Computed values

compound	space group	system	theory	remark	result
adsorbed PCl3 on amorphous SiO2 at an OH coverage of 4.1 groups per nm²	-	coverage 0.69 per nm², intact	r2SCAN+rVV10	one small patch, and a learned potential made the glass; the surface is metastable, as it has a lower form	energy cost of deforming the surface to its adsorbed geometry 0.02 eV; energy cost of distorting the adsorbate from its free geometry to its adsorbed geometry 0.01 eV; interaction energy of adsorbate and substrate frozen in their adsorbed geometries -0.66 eV; adsorption energy contribution from nonlocal vdW correlation -0.39 eV; change in zero-point vibrational energy on adsorption 0.01 eV; highest harmonic vibrational frequency of the adsorbate 504 cm⁻¹
the gas-phase dissociative electron attachment e⁻ + GeH3(SH) → GeH2(SH)⁻ + H	-	-	B2GP-PLYP-D3(BJ)//ωB97X-D3(BJ)	not checked against measurements	thermochemical onset at 0 K 1.39 eV
SnS2(1L)/Ga2S3(1L) stack (polar Ga2S3, α-In2Se3 prototype)	-	1×1 on 1×1 cells, the polar layer strained to fit, the polar layer's dipole towards SnS2, which lies on its fourfold side	optB86b-vdW	not checked against measurements	interlayer adhesion energy 19.61 meV/Å^2; vdW gap d_vdW (atomic plane to atomic plane) 3.010 Å; electrostatic potential difference (top vacuum minus bottom vacuum) 1.288 V
bulk solid phase of SnF4	I4/mmm	etch reaction SnF4(s) + 3 Hhfac(g) → SnF(hfac)3(g) + 3 HF(g)	r2SCAN+rVV10	-	overall reaction energy per atom removed 1.59 eV
gaseous Hf(MeCp)Br3	-	-	PBE0-D3(BJ)	-	μ 4.37 D; E(HOMO) -7.55 eV; computed HOMO/LUMO gap, ΔEH-L 5.72 eV; zero-point vibrational correction 301.7 kJ mol⁻¹; S°(298 K) 492 J/(mol K); ω of the strongest IR band (harmonic) 841 cm⁻¹
Au2Sr3	#148	r2SCAN structure	LAK + Boltzmann transport with a constant mean free path	the same calculation in r2SCAN missed its lab check; the mean Hall coefficient's sign depends on the scattering that is assumed	low-field ordinary Hall constant at 295 K for a field applied along the a direction (positive if hole-like) 1.51 ×10⁻¹⁰ m³/C; low-field ordinary Hall coeff. (295 K, B ∥ c, n-type negative) 1.84 ×10⁻¹⁰ m³/C; orientation-averaged normal Hall coefficient at 295 K (low field, negative for n-type conduction) 1.62 ×10⁻¹⁰ m³/C
O adsorbed on clean Rh(100), coverage 20.9 nm⁻²	-	reaction O(g) → O(surface), 1.15 nm² cell	rev-vdW-DF2//r2SCAN+rVV10	r2SCAN+rVV10 missed its lab check; a rebuilt layer, which a real surface needn't reach; its electronic state is in doubt; r2SCAN+rVV10's magnetism here may be an artefact; this coverage is unstable against its neighbours, or a lower structure was missed	average reaction energy from zero to this coverage -4.51 eV
gaseous PF5	-	name: phosphorus pentafluoride	binary-encounter-Bethe (BEB) theory on Hartree-Fock orbitals with an ωB97M-V threshold	not checked against measurements; its ionization threshold is unsure	maximum total electron ionization cross section σ_max 6.78 Å²; electron kinetic energy at the ionisation cross-section peak (E_peak) 128 eV